Simulation summary

Within r2SCAN+rVV10 shifted to the HSE06 gap, Cs2Sc2PaS6 (C2/m, #12) is found to have a calculated absorption onset energy minus bandgap of 0.02 eV, a direct absorption edge (α = 10 μm⁻¹) of 1.98 eV, a direct absorption coefficient at 589 nm of 2.6 per μm and an ideal solar cell efficiency for a 0.5 μm thick absorber with direct absorption only of 25.8 %.
CsMnF4 (P4/n, #85) was studied in HSE06 hybrid DFT, where its calculated E_gap equals 3.7 eV.
Within r2SCAN meta-GGA, Ba2Bi2CuZnF14 (C2/c, #15) is found to have a ΔE to next VB (same spin) of 0.00 eV and an energy spacing ΔE between the α- and β-spin valence-band tops of 0.65 eV.
Hf3Pt2AuZn3 (P-62m, #189) was studied in r2SCAN meta-GGA (remark: metallic, and in good metals electrons carry most of the heat), where its bulk/shear modulus ratio equals 2.74, its compressional wave velocity equals 4.10 km/s, its transverse sound velocity equals 2.03 km/s, its average sound velocity equals 2.28 km/s, its Debye temperature (Θ_D) equals 263 K and its minimum lattice thermal conductivity κ_min equals 0.68 W/(m K).
CsPSeS2 (Immm, #71) was studied in r2SCAN+rVV10, where its DOS effective mass m_d* of the conduction band equals 3.3 m0, its N_c at 300 K equals 1.5e+20 cm^-3, its E_CB2 − E_CB1 equals 0.69 eV, its m_h* equals 1.9 m0, its hole DOS mass m_dh equals 4.3 m0 and its valence band effective density of states N_v at 300 K equals 2.2e+20 cm^-3.
ZnMnF4 (C2/c, #15) was studied in r2SCAN+U, where its electron band mass equals 0.49 m0.
Within r2SCAN+rVV10, Sr8AsP3Cl4 (R-3m) is found to have a cell volume per atom of 30 A^3/atom.
Within r2SCAN meta-GGA, Ti2Ni2Sn (P4/mbm, #127) is found to have a D(E_F) of 0.55 per eV per atom.
Rh3InPbS2 (R-3m) was studied in r2SCAN meta-GGA, where its rhodium 4d occupation number per atom equals 8.2, its E_F-referenced center of mass of the occupied Rh 4d partial DOS equals -2.79 eV, its indium 5s occupation number per atom equals 1.2, its E_F-referenced center of mass of the occupied In 5s partial DOS equals -5.78 eV, its indium 5p occupation number per atom equals 1.8 and its lead 6s occupation number per atom equals 1.6.
Within r2SCAN+rVV10, C13H8N2OTe (C2, #5) is found to have a nitrogen 2p occupation number per atom of 3.8, a N 2p-band center vs. VBM (occupied states) of -3.37 eV, a tellurium 5s occupation number per atom of 1.7, a Te 5s-band center vs. VBM (occupied states) of -9.36 eV, a tellurium 5p occupation number per atom of 3.0 and a Te 5p-band center vs. VBM (occupied states) of -2.46 eV.
Within r2SCAN meta-GGA, LaAg3 (P63/mmc, #194) is found to have a La-5d N(E_F) per eV per La atom of 1.09, a La-4f N(E_F) per eV per La atom of 0.11 and an Ag-4d N(E_F) per eV per Ag atom of 0.047.
CaPd2Sn (P63/mmc, #194) was studied in r2SCAN meta-GGA, where its 11 component of the elastic stiffness tensor in Voigt notation equals 149 GPa, its 12 component of the elastic stiffness tensor in Voigt notation equals 70.9 GPa, its 13 component of the elastic stiffness tensor in Voigt notation equals 33.7 GPa, its 33 component of the elastic stiffness tensor in Voigt notation equals 73.3 GPa and its 44 component of the elastic stiffness tensor in Voigt notation equals 28.5 GPa.
Within r2SCAN meta-GGA, Ba2Co4Ge3As (Amm2, #38) is found to have a D(E_F) of 0.27 per eV per atom.
Within r2SCAN+rVV10, BaAg2Se2 (P-3m1, #164) is found to have an electric field gradient (EFG) V_zz at silver nuclei of 0.67 ×10²¹ V/m², an Ag-site field-gradient asymmetry parameter of 0.00, an electric field gradient (EFG) V_zz at barium nuclei of -1.21 ×10²¹ V/m², a Ba-site field-gradient asymmetry parameter of 0.00, a magnitude of the Ba quadrupole coupling constant of 6.91 MHz and a maximum barium nuclear quadrupole resonance (NQR) frequency of 3.46 MHz.
ScZrV2O6 (P1) was studied in r2SCAN+U, where its scandium 3d occupation number per atom equals 1.2, its Sc 3d-band center vs. VBM (occupied states) equals -5.25 eV, its zirconium 4d occupation number per atom equals 1.8, its Zr 4d-band center vs. VBM (occupied states) equals -5.80 eV, its vanadium 3d occupation number per atom equals 3.3 and its V 3d-band center vs. VBM (occupied states) equals -2.09 eV.
BaY2MgO5 (Immm, #71) was studied in r2SCAN shifted to the HSE06 gap, where its refractive index n (λ → ∞) equals 1.94, its high-frequency relative permittivity equals 3.76, its n(589 nm) equals 1.97, its birefringence Δn at long wavelengths equals 0.017, its refractive-index anisotropy at 589 nm equals 0.018 and its Abbe no. equals 42.
Within r2SCAN meta-GGA, LaY4Ag (P4/mmm, #123) is found to have an Y–Ag nearest-neighbor distance of 3.17 angstrom, a closest Y–Y contact distance of 3.58 angstrom and a La–Y nearest-neighbor distance of 3.63 angstrom.
Within r2SCAN meta-GGA, Ti3VCo2 (P4/mmm, #123) is found to have a color coordinate L* of 77, an a* of 1, a b* value of -1 and a C* value in CIELAB color space of 1.
Within r2SCAN meta-GGA, LaNi9Si4 (I4/mcm) is found to have a ħω_p of 2.95 eV, a Fermi-surface rms average of v_F of 2.49 ×10⁵ m/s, a ρλ of 15.1 ×10⁻¹⁶ Ω m², an ω_p,min of 2.65 eV, a largest intraband plasma frequency of 3.48 eV and a resistivity × MFP along the best axis of 10.8 ×10⁻¹⁶ Ω m².
La2PaPuN6 (P21/c, #14) was studied in HSE06 hybrid DFT, where its calculated minimum direct band gap equals 1.92 eV.
Within r2SCAN shifted to the HSE06 gap, FrRb4Au5 (P4/mmm) is found to have a calculated absorption onset energy minus bandgap of 1.38 eV, a direct absorption edge (α = 10 μm⁻¹) of 2.21 eV, a direct absorption coefficient at 589 nm of 6.5 per μm and an ideal solar cell efficiency for a 0.5 μm thick absorber with direct absorption only of 3.0 %.
Within r2SCAN meta-GGA, Ra2Lu(BO3)2Cl (P21/m) is found to have an average Bader volume of Ra of 28.2 Å3, an average Bader volume of Lu of 11.8 Å3, an average Bader volume of B of 1.7 Å3, an average Bader volume of O of 15.4 Å3 and an average Bader volume of Cl of 32.9 Å3.
C16H10F6N2O2Pd (P-1) was studied in r2SCAN+rVV10, where its ΔH_f equals -0.5 eV per atom.
K2LiAgTe2 (Ibam) was studied in r2SCAN+rVV10, where its electron band mass equals 0.24 m0.
Within r2SCAN+rVV10, CuPtTe4 (P2/m, #10) is found to have a Cu–Te nearest-neighbor distance of 2.65 angstrom and a Pt–Te nearest-neighbor distance of 2.68 angstrom.
Hf3ZrAl2 (Fmm2, #42) was studied in r2SCAN meta-GGA, where its D(E_F) equals 0.89 per eV per atom.
Nd3FeO6 (Cmc21, #36) was studied in r2SCAN+U, where its shear modulus of elasticity equals 55.1 GPa, its Young's modulus of elasticity equals 146 GPa, its Poisson's ratio equals 0.32, its density ρ equals 6.46 g/cm³, its bulk modulus equals 135 GPa and its universal elastic anisotropy index equals 0.29.
InSI (Pmmn, #59) was studied in r2SCAN+rVV10, where its energy above the convex hull equals 11 meV per atom, its cohesive energy of the solid equals 3.08 eV per atom, its density ρ equals 4.92 g/cm³ and its formation energy with SOC equals -0.684 eV per atom. In the lab, InSI (tetragonal) shows a density of 4.11 g/cm³ (experimental density, not X-ray).
Within r2SCAN+rVV10, C5H7N3O3 (P21/c) is found to have a H–N nearest-neighbor distance of 1.01 angstrom, a C–H nearest-neighbor distance of 1.08 angstrom, an O–N nearest-neighbor distance of 1.24 angstrom and a C–N nearest-neighbor distance of 1.33 angstrom.
Nb4PtC2 (Cmcm, #63) was studied in r2SCAN meta-GGA, where its DOS(E_F) (with SOC) equals 0.42 per eV per atom and its cohesive energy including spin-orbit coupling equals 7.18 eV per atom.
Rb2H4TeO6 (C2/c, #15) was studied in r2SCAN+rVV10, where its m*_h (∥ [10−1]) equals 42 m0 and its m*_h,b equals 46 m0.
Nb5MoMn4 (P4/mmm, #123) was studied in r2SCAN meta-GGA, where its real part of the dielectric function at 633 nm equals 4.3 and its ε_2 at 633 nm equals 44.